Task: estimate the HISS result for Si on C's site next to interstitial F in 4H-SiC (P63mc) (on the quasi-cubic site of C, net spin 1 μB at charge +2 and 0 μB at charge +1, in a metastable form at charge +2) (remark: one charge is never the lowest (negative U); one vibration describes it poorly; such values missed their lab check).
Answer: Huang–Rhys factor S for relaxation in charge state +2 from the geometry of charge state +1 13, 1D effective phonon energy ħΩ, charge +2, +2/+1 CCD 34 meV, Huang–Rhys factor S for relaxation in charge state +1 from the geometry of charge state +2 15, 1D effective phonon energy ħΩ, charge +1, +2/+1 CCD 35 meV and luminescence band width at 0 K for capture of an electron by the defect with charge +2 0.27 eV

Q: What does ωB97M-V/C-PCM//B3LYP-D4 give for the aqueous cleavage of the Mo-N bond of MoO2(OH)-NHMoO2OH (a cluster model of the oxidised surface of a nitride of Mo) by HF2⁻ (3 further explicit waters, etchant at 1 mol/L, a path on which the metal first binds the new group) (remark: this method missed its lab check; another path, with a much lower barrier, may be taken instead; the metal has fewer neighbors than in many solids, so may react far more easily than its film; the metal may hold too few waters; ωB97M-V's barriers on metals are below measured ones; forms with a further bridge, which can be much lower, were left out)?
A: The Gibbs free energy barrier at 25 °C (largest rise from the reactants or any preceding minimum) is 25.2 kJ/mol and the log10(k$_{Eyring}$/s⁻¹) per bond at 25 °C with 1 mol/L etchant is 8.4.

Q: What does DD-r2SCAN give for H$_{i}$–O$_{i}$ in beta-Ga$_2$O$_3$ (C2/m, no. 12) (overall spin moment 0 μB when the defect charge is +1, 1 μB when it is 0) (remark: one charge is never the lowest (negative U))?
A: The generalized coordinate change ΔQ, charge states +1/0 is 5.18 amu^½ Å and the maximum displacement of any atom between the q = +1 and q = 0 geometries is 0.69 Å.

Task: estimate the ωB97M-V//ωB97X-D3(BJ) result for the gas-phase protolysis Al(C2H5)3 + HBr → Al(C2H5)2Br + C2H6 (remark: this method missed its lab check on activation energies).
Answer: H(TS) − H(separated reactants) at 298 K on the singlet (S = 0) surface -9.6 kJ/mol

Task: estimate the HSE result for a Be$_{i}$ center in cubic Y$_2$O$_3$ (Ia-3, no. 206) (in the most stable geometry along its diffusion pathway) (remark: a rival form or path lies close; not checked against measurements).
Answer: relaxation volume for q = +2, E$_F$ at the VBM 7.7 Å^3 and V$_{rel}$ (q = +2, E$_F$ = CBM) 16.9 Å^3

Task: estimate the r²SCAN result for Zr at the Ir/β-Si$_3$N$_4$ coincidence phase boundary, (111) plane of Ir against (0001) plane of β-Si$_3$N$_4$ (one impurity atom per 1.60 nm², near-coincidence match of 25:3 surface cells, in-plane rotation 30°, misfit accommodated by straining Si$_3$N$_4$ 3.2% and 3.2%) (remark: not checked against measurements; an idealized interface, with no sites tried inside the Si3N4; the fracture surfaces are metastable; includes a transfer of charge that parted faces wouldn't have).
Answer: ΔE$_{seg}$ (free surface) for a solute moving from a bulk Ir substitutional site onto the Si$_3$N$_4$ fracture surface, negative if bound 0.55 eV

Q: What does r2SCAN with semicore states give for an O atom (bonded to 4 Zn at 1.85 to 2.48 Å) in amorphous gallium-zinc oxide (1:2 Ga:Zn) (quenched sample no. 4, free of defects) (remark: such values missed their lab check; a learned potential made the glass)?
A: The C_Q(¹⁷O) is 3.22 MHz.

Task: estimate the rev-vdW-DF2 result for the band of the bend of OH bonded to two Hf (the 5th highest in wavenumber of 5 such; one mode per cell) at the reacting site after the step O-H* + TiCl4 → O-TiCl3* + HCl on hydroxylated monoclinic HfO$_2$(-111) with terminal and bridging OH densities of 2.3 and 2.3 nm⁻² respectively (simulation cell of 1.3 nm²) (remark: such values missed their lab check in r2SCAN+rVV10; the product may have lower forms).
Answer: harmonic vibrational frequency 642 cm-1

Q: What does r2SCAN+rVV10 on r2SCAN geometries give for cleavage on the (001) plane of TaP (I41md) (NbAs-type structure, cut between atomic planes 1.90 Å apart, with Ta outermost on one side and P on the other) (remark: not checked against measurements; r2SCAN probably overstates the clean faces' magnetism; the clean faces are a reconstruction, which may need heat to form)?
A: The relaxed W$_{sep}$ (1×1 cell, total for the two surfaces) is 4.10 J/m^2.

Task: estimate the GGA-PBEsol result for perovskite BaZrO3 with 1 Y for Zr and 1 Nb for Zr in 8 formula units (lowest arrangement found, stress-free, space group P4/m) (remark: not checked against measurements).
Answer: lowest zone-centre optical mode frequency (40-atom cell, LO–TO splitting neglected) 40 cm-1 and Gamma-point frequency of the top optical branch (40-atom cell, nonanalytic term omitted) 785 cm-1

Q: What does PBEsol on r2SCAN geometries give for In at an Ta site in a-Ta$_4$N (averaged over sites) (remark: not checked against measurements; a learned potential made the glass; only 2 sites gave a value; sites were chosen for an easy hop of the host's atom)?
A: The binding energy to a neighboring Ta vacancy (positive = attractive) is 0.13 eV, the E$_m$ into a neighbouring V_Ta is 0.75 eV and the E$_a$(vacancy hop) − E$_a$(Ta self-hop), from barrier difference minus vacancy binding is -0.39 eV.

Task: estimate the TASK result for V_As near the In$_{0.5}$Ga$_{0.5}$P/GaAs(001) interface, with the In$_{0.5}$Ga$_{0.5}$P pseudomorphic (2.1 Å inside the GaAs layer from interface no. 1, 4-fold Ga coordination) (remark: one site in one model; one charge is only metastable; the same calculation in HSE06 missed its lab check).
Answer: +3/+2 CTL relative to the GaAs VBM -0.08 eV, +3/+1 CTL relative to the GaAs VBM -0.26 eV and +2/+1 CTL relative to the GaAs VBM -0.44 eV

Task: estimate the RPBE on r2SCAN geometries result for a Nb$_{Ti}$ center in Ti$_2$AlC (P6$_3$/mmc, no. 194) (remark: not checked against measurements).
Answer: heat of solution of niobium (references: bulk Nb and bulk Ti) 0.20 eV

Task: estimate the RPBE//rev-vdW-DF2 result for the reaction Zr(N(CH3)2)4(g) + 3/2 [Al(N(CH3)2)3]2(g) → ZrAl3(s) + 13 CH3NCH2(g) + 13/2 H2(g) (remark: this method missed its lab check, putting depositions too far uphill).
Answer: electronic reaction energy ΔE$_r$ 15.51 eV, reaction Gibbs energy at 200 °C with all gaseous species at partial pressures of 1 bar 0.91 eV, reaction Gibbs energy at 300 °C with all gaseous species at partial pressures of 1 bar -1.64 eV and reaction Gibbs energy at 400 °C with all gaseous species at partial pressures of 1 bar -4.20 eV

Q: What does rev-vdW-DF2//r2SCAN+rVV10 give for the reaction CH3* + H* → CH4(g) (recombinative desorption) at two bonded surface atoms (Ga-CH3 and N-H) on otherwise clean GaAs(110) (1.35 nm² cell) (remark: r2SCAN+rVV10 missed its lab check on barriers)?
A: The activation energy is 1.97 eV and the reverse reaction barrier relative to the adsorbed product state is 1.37 eV.

Q: What does HSE06 + one-dimensional multiphonon theory give for interstitial Au in zinc-blende GaAs (F-43m) (net spin 1 μB at charge 0 and 0 μB at charge -1, in a metastable form at charge -1) (remark: one charge is never the lowest (negative U); such values missed their lab check badly, and real capture can be far faster)?
A: The electron capture cross-section σ$_n$ at room temperature via direct multiphonon emission, defect charge q = 0 before capture is 1.5e-14 cm², the electron capture cross-section σ$_n$ at 150 K via direct multiphonon emission, defect charge q = 0 before capture is 2.7e-14 cm², the electron capture cross-section σ$_n$ at 450 K via direct multiphonon emission, defect charge q = 0 before capture is 1.1e-14 cm², the direct multiphonon rate coefficient for electron capture at room temperature into the defect with initial charge q = 0 is 7.2e-07 cm³/s and the E$_σ$ for electron capture near 300 K, initial charge state q = 0 is -0.02 eV.